SiO(SO₄) (C2/c, monoclinic) by HSE -> calculated VBM–CBM gap 7.47 eV
RbLiZnS₂ (I-4m2, tetragonal) by r²SCAN+rVV10 -> cell volume per atom 21.1 Å3/atom